Calculated properties

Crystal & System & Theory & Remark & Result \\
\hline
O-site vacancy in amorphous quaternary In–Ga–Zn–O, In:Ga:Zn = 2:1:1 & number of atoms: 171, sample index: 4 & r2SCAN meta-GGA & a learned potential made the glass; not checked against measurements; the RPA puts such levels lower in energy; corrected for the glass's own relaxation & transition level below conduction band (+2/0, between each charge's most stable site) -0.57 eV \\
O vacancy occupied by a single H atom in a-InGaZnO4 & mean over 7 sites with 1 In + 1 Ga + 1 Zn around the site & HSE06 hybrid DFT & a learned potential made the glass; not checked against measurements; the RPA puts such levels lower in energy; leaves out sites that trap nothing; some of its traps are shallow in r2SCAN, and may ionise in a larger cell & transition level below conduction band (+1/-1) -0.75 eV \\